Mg$_{3}$Sc$_{4}$Hf [P4/mmm], (110)-oriented surface, 4.5 Å thick film / r2SCAN+SOC (remark: doubtful: it includes the strain energy of another functional's geometry) / surface formation energy 1.15 J/m^2
Ag$_{2}$Cu$_{3}$ [R-3m] / GGA-PBEsol / N(E) within ~0.2 eV of E$_{F}$ 0.291 states/eV per atom